According to optB88-vdW//r2SCAN+rVV10, the reaction O-H* + Hf(NO3)4 → O-Hf(NO3)3* + HNO3 at a full inhibitor layer of (dimethylamino)trimethylsilane (bound by SiMe3(NMe2) + H* → SiC3H9* + C2H7N; 2.5 per nm²), less one molecule per cell, on amorphous HfO2 with 6.7 OH/nm² (surface cell area 1.19 nm²) (remark: not checked against measurements; from a constrained structure, not a true saddle; one patch of a glass that a learned potential made; the true top may be higher) has a TS energy relative to separated reactants of -0.84 eV, an energy barrier with respect to the adsorbed state of 1.30 eV and a transition-state destabilization by the inhibitor (positive if raised), inhibited minus uninhibited surface at their respective best sites of 0.68 eV.